DFT results

rhombohedral vanadium tungsten oxide (VWO2) (space group R-3m, No. 166) / AM05 / lowest optical phonon at the zone centre (negative if imaginary): 135.8 cm⁻¹
Ir4GeSi (space group P4/mmm) / GGA-PBEsol / lowest optical phonon at the zone centre (negative if imaginary): 98.96 cm⁻¹
K2NaZnF6 (space group Fm-3m) / HSE / lowest optical phonon at the zone centre (negative if imaginary): -298.6 cm⁻¹
rhombohedral BaSrS2O8 (space group R-3, No. 148), pressurized to 5 GPa / r²SCAN / lowest optical phonon at the zone centre (negative if imaginary): 51.57 cm⁻¹
pyrochlore Lu2V2O7 / r²SCAN / lowest optical phonon at the zone centre (negative if imaginary): -72.82 cm⁻¹
tetragonal KRb2TeF (space group P4/mmm, No. 123) / r²SCAN / lowest optical phonon at the zone centre (negative if imaginary): 53.39 cm⁻¹
orthorhombic potassium palladium selenide (K2PdSe2) (space group Cmc21, No. 36) / r²SCAN / lowest optical phonon at the zone centre (negative if imaginary): 18.90 cm⁻¹ / mean electronic relative permittivity: 5.708 / long-wavelength refractive index (mean over directions): 2.389
hexagonal Zn2SbTe (space group P-6m2, No. 187) / GGA-PBEsol / lowest optical phonon at the zone centre (negative if imaginary): 70.80 cm⁻¹
trigonal calcium indium manganese fluoride (CaInMnF6) (space group P312, No. 149) / SevenNet-l3i5 (machine-learned potential) (remark: doubtful: it relaxed to a cell whose proportions differ from the given one's by over 8%) / lowest optical phonon at the zone centre (negative if imaginary): 61.26 cm⁻¹
monoclinic NbSe2Cl2 (space group C2/m, No. 12) / HSE06+D3 / lowest optical phonon at the zone centre (negative if imaginary): 70.20 cm⁻¹
tetragonal Ca3AsBrCl2 (space group P4/mmm, No. 123), in the unit cell of Ca3SbBrCl2 / GAM / lowest optical phonon at the zone centre (negative if imaginary): -93.23 cm⁻¹ / mean electronic relative permittivity: 4.421 / long-wavelength refractive index (mean over directions): 2.103 / birefringence (extraordinary less ordinary index): -0.058
monoclinic YInGaAlN4 (space group Pm, No. 6) / r²SCAN / lowest optical phonon at the zone centre (negative if imaginary): 105.5 cm⁻¹ / mean electronic relative permittivity: 6.091 / long-wavelength refractive index (mean over directions): 2.468